Relaxed structures from a DFT study of interstitial O near the interface of amorphous HfO2 on amorphous InGa3Zn2O8

They can include metastable forms and reference structures, such as a clean host or a free molecule. Learned potentials proposed many of the starting structures, and made any amorphous part.

A periodic cell (Ga30Hf40In10O161Zn20), relaxed in r2SCAN:
261
Lattice="11 0 0 0 11 0 0 0 25.96" pbc="T T T"
O 6.276 8.421 0.026
Ga 0.878 4.842 0.189
O 0.664 1.336 0.385
Ga 1.822 9.362 0.556
O 4.528 5.738 0.741
O 4.298 10.988 0.669
O 10.29 5.831 0.949
O 0.495 8.1 0.862
O 3.45 8.452 0.915
Zn 4.803 1.883 0.992
In 9.776 2.435 1.099
O 7.728 9.967 1.321
Zn 7.317 0.852 1.717
O 1.844 5.512 1.673
O 7.191 5.847 1.708
Zn 7.091 7.965 1.78
In 9.817 9.795 1.822
O 1.08 10.376 1.952
Ga 1.435 1.29 2.139
O 6.25 2.612 2.142
Zn 5.728 4.565 2.088
Ga 4.518 9.765 2.094
O 3.187 2.026 2.186
Ga 0.525 6.774 2.275
O 9.026 7.768 2.34
O 0.618 3.032 2.386
O 9.371 0.853 2.471
Ga 8.907 5.611 2.529
In 3.484 6.759 2.465
O 8.926 3.721 2.555
Zn 2.646 3.839 2.704
O 5.243 8.067 2.864
O 5.79 0.048 2.981
O 1.732 7.848 3.162
O 4.255 4.894 3.381
O 3.372 10.152 3.493
Zn 7.586 2.855 3.626
O 10.604 5.799 3.563
Zn 4.075 0.999 3.711
Ga 1.53 9.654 3.741
Ga 0.175 4.067 3.888
O 10.328 9.624 3.977
O 1.194 0.749 4.078
O 8.187 6.038 4.289
In 10.102 0.779 4.505
In 9.073 7.94 4.493
Ga 6.76 10.632 4.466
O 1.909 4.271 4.567
Ga 5.456 7.866 4.72
O 7.112 8.867 4.696
O 8.032 0.956 4.934
O 3.482 6.891 4.886
O 10.251 2.954 5.027
O 6.615 3.543 5.089
Ga 3.478 5.042 5.17
O 3.694 1.958 5.272
Ga 7.223 5.175 5.543
O 1.641 9.311 5.605
O 5.898 6.414 5.721
O 5.878 0.213 5.977
In 1.923 1.218 6.032
Ga 2.772 8.011 6.144
Zn 5.074 2.892 6.161
O 4.59 8.67 6.359
O 9.748 7.886 6.458
O 10.826 0.301 6.554
Zn 0.036 9.293 6.698
Ga 7.455 1.086 6.765
Ga 10.459 3.383 6.798
O 4.083 4.512 6.847
Ga 4.761 10.357 7.128
O 1.066 2.632 7.316
O 10.546 5.132 7.287
O 7.945 5.177 7.265
O 3.054 -0.001 7.415
Zn 5.669 7.203 7.424
O 9.091 2.295 7.545
O 6.307 2.306 7.561
Ga 9.126 6.601 7.62
O 2.05 7.416 7.727
O 8.314 10.727 7.774
Ga 9.926 0.612 8.188
O 7.411 7.623 8.24
Zn 0.936 5.864 8.281
In 7.699 3.586 8.647
O 5.786 10.383 8.639
O 0.42 9.787 8.666
Ga 4.202 4.647 8.78
O 4.549 6.63 8.891
Ga 7.459 9.395 8.87
Ga 2.216 10.32 8.919
Zn 1.76 2.64 9.037
Zn 5.44 1.535 9.174
O 3.761 2.861 9.174
O 10.208 6.88 9.209
Ga 2.857 7.372 9.475
O 6.017 4.596 9.594
O 2.366 5.45 9.611
O 3.473 9.16 9.612
O 1.951 0.768 9.977
O 9.92 0.969 10.009
O 7.192 1.998 10.029
Ga 10.736 8.67 10.022
O 8.96 9.284 10.132
In 6.311 6.623 10.212
O 8.865 4.146 10.413
O 6.436 8.811 10.504
O 1.345 7.817 10.625
Ga 9.545 5.856 10.666
Ga 4.888 9.893 10.689
O 4.83 0.72 10.792
O 1.078 3.138 10.752
Ga 8.329 0.91 10.987
Zn 0.489 0.429 11.141
O 8.137 6.83 11.207
In 3.292 1.985 11.254
Ga 1.796 4.783 11.412
Zn 7.143 3.432 11.454
O 3.487 4.016 11.735
O 10.956 5.349 11.704
Ga 7.972 8.753 11.707
O 5.011 6.738 11.857
O 0.087 9.583 11.879
In 10.201 3.165 12.036
O 7.743 10.634 12.179
O 4.584 9.457 12.437
O 8.275 2.102 12.461
Ga 4.668 5.113 12.519
Ga 1.129 8.029 12.525
O 10.829 1.247 12.762
O 2.655 0.913 12.917
O 6.226 4.208 12.852
O 2.103 6.313 12.857
Zn 5.685 8.077 13.214
O 1.166 3.685 13.322
O 7.604 8.212 13.428
O 10.582 7.411 13.462
Zn 10.309 10.376 13.463
Zn 3.44 10.253 13.65
O 9.6 4.264 13.809
Hf 0.224 5.512 13.892
Hf 7.348 0.756 13.997
Hf 1.356 1.869 14.106
O 2.112 8.635 14.078
O 5.621 1.933 14.321
O 4.348 5.24 14.394
Zn 8.878 7.346 14.59
Hf 3.187 6.914 14.731
O 8.877 10.619 14.732
Hf 5.815 3.924 14.886
O 4.91 7.968 14.985
O 0.527 10.927 15.08
O 6.096 10.631 15.248
O 8.255 2.097 15.322
O 1.659 5.657 15.383
O 2.723 2.299 15.53
O 10.955 2.389 15.575
O 3.313 10.6 15.563
O 7.307 4.952 15.65
O 10.072 5.899 15.663
Hf 9.237 3.941 15.838
Hf 4.634 1.119 15.98
Hf 9.799 0.844 16.092
Hf 1.595 9.528 16.147
O 7.874 7.675 16.304
Hf 6.142 8.915 16.459
O 5.053 3.178 16.55
O 2.683 7.68 16.61
O 10.991 8.121 16.666
O 0.018 4.131 17.133
Hf 0.715 6.232 17.098
Hf 1.79 3.001 17.192
O 5.466 7.229 17.518
O 10.213 10.423 17.487
O 5.904 1.028 17.568
Hf 7.125 5.943 17.607
O 8.541 4.407 17.723
Hf 9.234 8.56 17.751
O 7.571 9.767 17.797
O 9.429 1.868 17.867
O 2.152 10.065 17.928
O 3.398 1.834 17.961
O 2.239 4.823 18.04
O 5.002 9.634 18.049
O 5.663 4.663 18.338
Hf 3.703 8.048 18.443
O 0.94 1.742 18.517
Hf 5.217 2.666 18.642
O 8.392 6.979 18.759
Hf 10.055 3.672 18.938
O 10.791 5.791 18.945
O 1.669 7.516 18.992
Hf 10.118 0.458 19.23
Hf 6.45 10.895 19.22
Hf 2.692 0.459 19.344
O 6.303 5.237 19.536
O 10.213 8.551 19.538
O 6.933 2.13 19.698
O 3.837 6.465 19.722
Hf 1.799 5.632 19.931
O 4.66 0.897 19.981
O 3.247 9.424 20.121
O 8.399 10.802 20.108
O 0.756 3.894 20.316
O 8.896 4.558 20.335
O 0.804 10.856 20.256
O 4.504 3.471 20.434
O 9.873 2.095 20.456
Hf 9.516 6.527 20.501
Hf 1.018 8.806 20.53
O 6.173 9.746 20.944
O 2.436 1.711 21.077
Hf 7.571 3.265 21.247
Hf 4.746 5.375 21.252
O 0.445 6.83 21.287
O 8.099 7.712 21.348
Hf 0.591 2.264 21.513
O 2.66 5.566 21.77
Hf 8.142 9.658 21.822
Hf 4.396 9.066 21.884
Hf 4.27 2.032 21.981
O 6.67 4.928 22.007
O 10.303 9.469 21.962
O 5.321 7.211 22.057
O 2.32 8.443 22.182
O 6.269 2.119 22.493
O 9.183 5.778 22.547
O 4.248 10.985 22.522
O 8.71 2.818 22.887
O 4.261 3.973 22.916
Hf 7.27 6.709 22.981
O 0.511 3.456 23.11
Hf 1.651 6.772 23.098
O 0.481 0.927 23.219
O 7.194 8.751 23.488
O 8.703 10.786 23.503
Hf 9.706 4.332 23.825
Hf 10.701 10.155 23.762
O 3.204 1.726 24.031
O 0.365 8.208 23.998
O 4.294 8.938 24.027
Hf 7.142 2.211 24.4
O 3.124 6.358 24.414
O 0.323 5.786 24.516
O 5.809 5.969 24.479
Hf 3.954 10.877 24.566
O 6.098 0.328 24.701
Hf 1.307 2.17 24.666
Hf 4.165 4.479 24.808
O 8.429 6.713 24.798
O 8.062 3.963 25.01
O 1.94 10.307 24.959
Hf 7.521 9.963 25.154
O 5.462 3.01 25.408
Hf 10.201 7.352 25.403
Hf 4.647 7.462 25.365
O 10.693 3.487 25.513
O 2.349 3.823 25.48
O 9.627 9.433 25.509
Zn 7.234 5.489 25.808
O 8.239 1.313 25.889

A periodic cell (Ga30Hf40In10O161Zn20, charge -1, net moment 1 μB), relaxed in r2SCAN:
261
Lattice="11 0 0 0 11 0 0 0 25.96" pbc="T T T"
O 6.248 8.422 0.033
Ga 0.845 4.834 0.189
O 0.658 1.315 0.382
Ga 1.803 9.337 0.574
O 4.284 10.983 0.692
O 4.48 5.725 0.784
O 0.497 8.06 0.855
O 3.435 8.444 0.95
Zn 4.791 1.877 1
O 10.253 5.811 0.951
In 9.758 2.44 1.095
O 7.702 9.965 1.321
Zn 7.297 0.85 1.698
O 1.809 5.506 1.684
O 7.172 5.843 1.695
Zn 7.077 7.966 1.772
In 9.791 9.808 1.814
O 1.057 10.362 1.958
Ga 1.418 1.284 2.132
Zn 5.706 4.567 2.096
Ga 4.504 9.76 2.112
O 3.169 2.026 2.19
O 6.235 2.612 2.155
Ga 0.498 6.77 2.281
O 9.014 7.769 2.335
O 0.594 3.027 2.379
O 9.354 0.859 2.472
Ga 8.879 5.61 2.53
In 3.454 6.758 2.494
O 8.913 3.721 2.571
Zn 2.623 3.839 2.704
O 5.231 8.067 2.878
O 5.769 0.053 2.982
O 1.698 7.848 3.178
O 4.23 4.89 3.401
O 3.352 10.154 3.507
Zn 7.568 2.847 3.638
O 10.572 5.802 3.569
Zn 4.056 1.003 3.72
Ga 1.505 9.659 3.746
Ga 0.14 4.066 3.874
O 10.3 9.636 3.975
O 1.173 0.759 4.074
O 8.149 6.058 4.282
In 10.079 0.789 4.502
In 9.056 7.95 4.488
Ga 6.745 10.652 4.464
O 1.872 4.275 4.563
Ga 5.448 7.889 4.729
O 7.101 8.891 4.709
O 8.005 0.992 4.921
O 3.451 6.897 4.893
O 10.229 2.963 5.029
O 6.595 3.562 5.094
Ga 3.435 5.048 5.176
O 3.664 1.995 5.262
Ga 7.198 5.196 5.547
O 1.61 9.322 5.606
O 5.874 6.435 5.73
O 5.84 0.255 5.952
In 1.891 1.261 6.024
Ga 2.75 8.029 6.142
Zn 5.042 2.925 6.163
O 4.567 8.699 6.35
O 10.801 0.326 6.546
O 9.73 7.906 6.452
Zn 0.013 9.314 6.708
Ga 7.412 1.133 6.752
Ga 10.426 3.42 6.797
O 4.044 4.538 6.853
Ga 4.732 10.395 7.112
O 1.03 2.661 7.317
O 7.92 5.209 7.267
O 10.518 5.165 7.289
O 3.021 0.028 7.391
Zn 5.644 7.229 7.431
O 9.05 2.336 7.532
O 6.27 2.342 7.564
Ga 9.088 6.644 7.628
O 2.022 7.448 7.725
O 8.279 10.762 7.731
Ga 9.881 0.651 8.162
O 7.387 7.672 8.215
Zn 0.901 5.902 8.291
O 5.763 10.452 8.612
In 7.661 3.627 8.658
O 0.398 9.81 8.661
Ga 4.165 4.686 8.791
Ga 7.412 9.444 8.84
O 4.517 6.676 8.893
Ga 2.19 10.357 8.905
Zn 1.737 2.687 9.035
Zn 5.398 1.578 9.189
O 3.734 2.901 9.182
O 10.181 6.918 9.209
Ga 2.827 7.416 9.473
O 5.98 4.645 9.585
O 2.346 5.487 9.602
O 3.45 9.204 9.601
O 1.923 0.808 9.952
O 9.875 1.005 9.974
O 7.143 2.063 10.042
Ga 10.705 8.704 10.025
O 8.916 9.332 10.094
In 6.261 6.655 10.232
O 8.831 4.188 10.418
O 6.364 8.845 10.471
O 1.327 7.851 10.622
Ga 9.514 5.895 10.677
Ga 4.832 9.936 10.722
O 4.767 0.759 10.795
O 1.082 3.189 10.756
Ga 8.3 0.976 10.98
Zn 0.454 0.459 11.09
O 8.104 6.886 11.177
In 3.232 2.036 11.28
Ga 1.781 4.847 11.415
Zn 7.138 3.486 11.495
O 10.94 5.403 11.691
Ga 7.91 8.829 11.65
O 3.465 4.067 11.754
O 0.045 9.595 11.85
O 4.982 6.759 11.886
In 10.185 3.219 12.065
O 7.637 10.696 12.114
O 8.257 2.137 12.471
Ga 1.117 8.061 12.536
O 4.504 9.5 12.463
Ga 4.645 5.139 12.58
O 10.808 1.279 12.68
O 2.073 6.349 12.846
O 2.596 0.972 12.937
O 6.194 4.212 12.902
Zn 5.63 8.13 13.22
O 1.088 3.713 13.339
O 7.538 8.292 13.353
Zn 10.298 10.454 13.421
O 10.557 7.444 13.484
O 9.492 4.409 13.738
Zn 3.357 10.31 13.691
Hf 0.219 5.54 13.909
Hf 7.251 0.778 13.981
O 2.085 8.664 14.095
Hf 1.276 1.879 14.153
O 5.508 1.911 14.323
O 4.349 5.276 14.444
Zn 8.873 7.501 14.473
O 8.817 10.626 14.649
Hf 3.195 6.991 14.776
Hf 5.776 3.902 14.944
O 4.965 7.976 15.028
O 0.521 10.984 14.997
O 8.054 2.098 15.34
O 10.603 2.391 15.3
O 6.079 10.626 15.278
O 1.706 5.7 15.36
O 2.563 2.306 15.615
O 3.252 10.638 15.607
O 10.155 5.784 15.719
Hf 9.203 3.923 15.755
O 7.267 4.902 15.779
Hf 9.703 0.817 16.044
Hf 4.656 1.061 16.053
O 7.997 7.76 16.176
Hf 1.501 9.592 16.253
O 4.898 3.131 16.527
Hf 6.233 8.874 16.471
O 2.764 7.735 16.648
O 0.087 8.016 16.633
O 0.218 3.941 17.093
Hf 0.75 6.118 17.095
O 10.508 10.368 17.252
Hf 2.055 3.033 17.375
O 6.023 1.087 17.582
O 5.637 7.233 17.625
Hf 9.324 8.569 17.606
O 8.728 4.264 17.728
O 7.722 9.849 17.715
Hf 7.207 5.744 17.785
O 9.432 1.628 17.893
O 5.08 9.653 18.036
O 2.221 10.03 18.006
O 3.536 1.757 18.053
O 2.347 4.952 18.052
O 5.778 4.63 18.377
O 1 1.694 18.459
Hf 3.794 8.014 18.472
Hf 5.36 2.741 18.666
O 8.579 7.07 18.692
Hf 10.235 3.35 18.841
O 10.834 5.71 18.949
O 1.725 7.521 19.061
Hf 10.284 0.171 19.201
Hf 6.56 10.932 19.217
Hf 2.863 0.372 19.413
O 10.343 8.99 19.378
O 7.044 2.165 19.729
O 3.892 6.409 19.809
O 7.577 5.176 19.956
Hf 1.777 5.628 19.952
O 4.807 0.878 20.056
O 3.392 9.372 20.148
O 8.444 10.784 20.119
O 0.94 3.758 20.203
O 10.111 1.818 20.398
Hf 9.408 6.264 20.44
O 1.004 10.855 20.361
O 4.725 3.495 20.535
O 9.33 4.171 20.502
Hf 1.039 8.789 20.549
O 6.234 9.7 20.92
O 2.584 1.715 21.048
Hf 7.509 3.394 21.252
O 0.358 6.817 21.279
Hf 4.61 5.344 21.437
O 8.224 7.677 21.382
Hf 0.709 2.151 21.475
O 2.569 5.515 21.827
Hf 8.188 9.631 21.796
Hf 4.481 9.057 21.899
O 10.358 9.486 21.949
Hf 4.344 1.995 22.031
O 5.327 7.191 22.081
O 6.502 4.904 22.2
O 2.344 8.406 22.191
O 6.299 2.115 22.528
O 9.044 5.641 22.547
O 4.301 10.963 22.565
O 8.68 2.766 22.882
O 4.139 3.92 22.993
Hf 7.248 6.711 22.979
O 0.523 3.39 23.076
Hf 1.604 6.781 23.113
O 0.551 0.881 23.224
O 7.127 8.773 23.447
O 8.728 10.736 23.514
Hf 9.725 4.228 23.77
Hf 10.714 10.144 23.766
O 0.327 8.191 24.006
O 3.214 1.681 24.083
O 4.285 8.91 24.05
Hf 7.153 2.217 24.411
O 3.091 6.35 24.427
O 0.277 5.766 24.509
O 5.775 5.965 24.537
Hf 3.952 10.84 24.599
O 6.107 0.323 24.738
Hf 1.317 2.155 24.667
O 8.373 6.801 24.798
Hf 4.143 4.473 24.878
O 8.096 3.956 25.026
O 1.938 10.26 24.974
Hf 7.515 9.934 25.132
O 5.464 3.018 25.434
Hf 10.168 7.336 25.414
Hf 4.62 7.453 25.39
O 10.696 3.459 25.502
O 2.331 3.809 25.523
O 9.629 9.428 25.543
Zn 7.256 5.484 25.79
O 8.253 1.313 25.896

A periodic cell (Ga30Hf40In10O161Zn20, charge -1, net moment 1 μB), relaxed in r2SCAN:
261
Lattice="11 0 0 0 11 0 0 0 25.96" pbc="T T T"
O 6.255 8.473 0.046
Ga 0.898 4.835 0.162
O 0.697 1.327 0.371
Ga 1.825 9.353 0.56
O 4.302 10.997 0.682
O 4.518 5.75 0.788
O 10.299 5.815 0.934
O 0.503 8.085 0.858
O 3.451 8.458 0.94
Zn 4.82 1.891 0.982
In 9.792 2.449 1.077
O 7.757 9.969 1.322
Zn 7.338 0.855 1.703
O 1.844 5.503 1.669
O 7.199 5.845 1.704
Zn 7.107 7.965 1.759
In 9.835 9.796 1.809
O 1.087 10.371 1.954
Ga 1.446 1.288 2.128
O 6.263 2.62 2.136
Zn 5.717 4.578 2.078
Ga 4.527 9.765 2.098
O 3.197 2.031 2.183
Ga 0.527 6.763 2.265
O 9.034 7.759 2.345
O 0.62 3.025 2.372
O 9.387 0.867 2.458
Ga 8.909 5.619 2.53
In 3.481 6.758 2.488
O 8.945 3.727 2.557
Zn 2.647 3.841 2.697
O 5.248 8.07 2.876
O 5.798 0.053 2.969
O 1.724 7.847 3.164
O 4.252 4.886 3.401
O 3.379 10.154 3.501
Zn 7.59 2.865 3.62
O 10.605 5.797 3.558
Zn 4.078 1.004 3.709
Ga 1.535 9.656 3.743
Ga 0.16 4.059 3.869
O 10.322 9.633 3.97
O 1.196 0.754 4.074
O 8.188 6.045 4.296
In 10.098 0.784 4.494
In 9.072 7.95 4.491
Ga 6.761 10.643 4.458
O 1.892 4.258 4.562
Ga 5.46 7.886 4.727
O 7.114 8.883 4.709
O 8.024 0.973 4.922
O 3.458 6.885 4.897
O 10.246 2.956 5.024
O 6.62 3.551 5.09
Ga 3.452 5.039 5.174
O 3.686 1.978 5.263
Ga 7.213 5.189 5.543
O 1.626 9.309 5.603
O 5.886 6.427 5.721
O 5.855 0.234 5.952
In 1.909 1.256 6.025
Ga 2.756 8.012 6.149
Zn 5.063 2.916 6.152
O 4.574 8.684 6.353
O 10.812 0.315 6.546
O 9.735 7.901 6.459
Zn 0.026 9.305 6.703
Ga 7.426 1.113 6.75
Ga 10.438 3.404 6.794
O 4.062 4.524 6.852
Ga 4.738 10.381 7.11
O 1.045 2.653 7.32
O 7.918 5.2 7.271
O 10.518 5.151 7.287
O 3.029 0.018 7.401
Zn 5.643 7.206 7.428
O 9.062 2.319 7.53
O 6.278 2.323 7.559
Ga 9.089 6.633 7.628
O 2.02 7.434 7.731
O 8.284 10.744 7.743
Ga 9.891 0.629 8.165
O 7.381 7.655 8.225
Zn 0.898 5.885 8.296
In 7.668 3.607 8.648
O 5.761 10.43 8.618
O 0.396 9.799 8.666
Ga 4.168 4.665 8.789
O 4.512 6.65 8.891
Ga 7.412 9.426 8.853
Ga 2.19 10.345 8.911
Zn 1.729 2.668 9.048
Zn 5.396 1.555 9.181
O 3.731 2.884 9.191
O 10.173 6.901 9.214
Ga 2.819 7.395 9.485
O 5.983 4.62 9.592
O 2.333 5.472 9.617
O 3.443 9.182 9.607
O 1.923 0.79 9.969
O 9.879 0.981 9.978
O 7.148 2.031 10.025
Ga 10.699 8.693 10.029
O 8.91 9.306 10.109
In 6.254 6.639 10.231
O 8.821 4.171 10.416
O 6.363 8.829 10.488
O 1.312 7.838 10.635
Ga 9.5 5.879 10.676
Ga 4.826 9.916 10.723
O 4.772 0.742 10.796
O 1.045 3.172 10.755
Ga 8.3 0.948 10.972
Zn 0.451 0.45 11.113
O 8.091 6.864 11.193
In 3.238 2.012 11.292
Ga 1.75 4.817 11.426
Zn 7.101 3.463 11.458
O 10.914 5.39 11.71
Ga 7.907 8.795 11.678
O 3.438 4.045 11.764
O 4.955 6.752 11.872
O 0.027 9.582 11.867
In 10.151 3.207 12.076
O 7.657 10.669 12.122
O 8.228 2.124 12.458
Ga 1.077 8.039 12.549
O 4.484 9.485 12.463
Ga 4.618 5.133 12.567
O 10.774 1.265 12.697
O 2.571 0.957 12.945
O 6.175 4.21 12.865
O 2.048 6.333 12.868
Zn 5.61 8.113 13.22
O 1.066 3.699 13.335
O 7.526 8.256 13.389
Zn 10.259 10.432 13.433
O 10.521 7.422 13.507
Zn 3.316 10.275 13.683
O 9.47 4.377 13.777
Hf 0.181 5.518 13.924
Hf 7.247 0.779 13.958
O 2.042 8.65 14.107
Hf 1.245 1.87 14.158
O 5.498 1.886 14.254
O 4.335 5.263 14.434
Zn 8.831 7.43 14.541
O 8.791 10.627 14.667
Hf 3.156 6.958 14.773
Hf 5.787 3.895 14.902
O 4.91 7.974 15.018
O 0.48 10.976 15.018
O 6.052 10.607 15.235
O 8.034 2.106 15.338
O 10.606 2.403 15.342
O 1.663 5.665 15.382
O 2.519 2.305 15.632
O 3.208 10.624 15.601
O 7.242 4.919 15.746
O 10.112 5.791 15.737
Hf 9.155 3.934 15.816
Hf 4.639 1.038 15.983
Hf 9.675 0.831 16.058
Hf 1.454 9.576 16.247
O 7.941 7.694 16.264
O 4.926 3.06 16.453
Hf 6.197 8.884 16.451
O 2.687 7.721 16.634
O 0.019 8.018 16.67
Hf 0.712 6.127 17.113
O 0.103 3.953 17.171
O 10.431 10.37 17.283
Hf 1.938 3.002 17.382
O 5.982 1.03 17.532
O 5.548 7.253 17.575
Hf 9.281 8.542 17.701
O 7.681 9.819 17.728
O 8.59 4.335 17.775
Hf 7.088 5.844 17.805
O 9.443 1.7 17.891
O 5.045 9.658 18.007
O 2.189 10.007 18.008
O 3.501 1.816 18.056
O 5.611 4.575 18.135
O 2.301 4.907 18.059
Hf 3.733 8.067 18.439
O 1.02 1.6 18.498
Hf 5.344 2.665 18.601
O 8.521 7.015 18.802
Hf 10.077 3.483 18.935
O 10.806 5.747 18.976
O 1.698 7.522 19.059
Hf 10.286 0.233 19.196
Hf 6.556 10.922 19.213
Hf 2.828 0.402 19.391
O 10.345 8.979 19.413
O 7.061 2.099 19.626
O 3.898 6.466 19.726
O 6.582 5.343 19.833
Hf 1.81 5.637 19.95
O 4.788 0.859 20.009
O 3.352 9.397 20.145
O 8.458 10.787 20.109
O 0.843 3.809 20.23
O 10.054 1.9 20.398
O 0.983 10.898 20.407
O 9.017 4.379 20.452
Hf 9.505 6.341 20.548
O 4.941 3.423 20.557
Hf 1.069 8.822 20.557
O 6.243 9.713 20.918
O 2.601 1.797 21.002
Hf 7.364 3.355 21.197
Hf 4.838 5.415 21.237
O 0.417 6.831 21.284
Hf 0.705 2.151 21.448
O 8.216 7.691 21.392
O 2.692 5.556 21.761
Hf 8.205 9.656 21.802
Hf 4.482 9.06 21.892
Hf 4.347 2.008 22.029
O 10.371 9.464 21.96
O 5.374 7.211 22.092
O 6.662 4.947 22.243
O 2.376 8.415 22.189
O 6.317 2.045 22.514
O 4.294 10.966 22.542
O 9.2 5.774 22.632
O 8.646 2.833 22.818
O 4.252 3.958 22.924
O 0.547 3.387 23.05
Hf 7.306 6.749 23.039
Hf 1.685 6.759 23.095
O 0.574 0.888 23.207
O 7.167 8.806 23.463
O 8.764 10.768 23.503
Hf 9.754 4.22 23.74
Hf 10.757 10.142 23.766
O 0.403 8.192 23.997
O 4.315 8.92 24.043
O 3.256 1.704 24.054
Hf 7.183 2.226 24.394
O 3.143 6.356 24.425
O 0.346 5.765 24.499
O 5.825 5.985 24.553
Hf 3.989 10.849 24.586
O 6.13 0.334 24.731
Hf 1.352 2.158 24.651
Hf 4.196 4.486 24.797
O 8.383 6.854 24.869
O 8.15 3.954 25.029
O 1.964 10.286 24.963
Hf 7.56 9.966 25.141
O 5.505 3.031 25.409
Hf 10.226 7.331 25.387
Hf 4.655 7.462 25.402
O 10.736 3.461 25.474
O 2.381 3.818 25.473
O 9.675 9.438 25.519
Zn 7.302 5.469 25.805
O 8.277 1.31 25.877
